Computed values

WFeBi2 in Cm by r2SCAN+rVV10 => volume 24.7 Å³ per atom
GeO₄Ru in P2₁/c by r²SCAN => lead of the best altermagnetic order over the best other -4.4 meV per magnetic atom